With WC, we obtain for BiSc$_{2}$O$_{2}$ [I4/mmm] a formation energy from the elements of -2.73 eV atom⁻¹.